Simulation summary

| Compound | Space group | experimental value | Theory | Electronic permittivity by r2SCAN |
|---|---|---|---|---|
| ZnBe3O4 | I-42m, No. 121 | - | r2SCAN | 3.25 |
| RaTe3O8 | P42/m | - | r2SCAN | 4.76 |
| Hg2ZnTe3 | Cc | - | r2SCAN | 12.81 |
| Al2Se3 | Cc, No. 9 | - | r2SCAN | 5.34 |
| scheelite-type YVO4 | I4_1/a, No. 88 | - | r2SCAN | 4.62 |
| Y2Ge2O7 | P4_32_12, No. 96 | - | r2SCAN | 3.49 |
| LiCl | P6_3mc, No. 186 | LiCl (Fm-3m): electronic permittivity = 2.78 | r2SCAN | 2.38 |
| cinnabar (HgS) | - | electronic permittivity = 7.9 (α, along c) | r2SCAN | 7.63 |
| Mg3TeSe2 | Cmc2_1, No. 36 | - | r2SCAN | 4.53 |
| nordenskiöldine (CaSn(BO3)2) | - | - | r2SCAN | 3.09 |
| ordered Mg0.2Zn0.8Te | I-4, No. 82 | - | r2SCAN | 7.13 |
| CaNb2O4 | Pbcm, No. 57 | - | r2SCAN | 7.91 |
| BeP2N4 | R-3, No. 148 | - | r2SCAN | 4.20 |
| ScAl3N4 | Pmn21 | - | r2SCAN | 4.81 |
| Na2SO4 | Fd-3m, No. 227 | - | r2SCAN | 2.32 |
| CuHgSeI | Pna2_1, No. 33 | - | r2SCAN | 8.07 |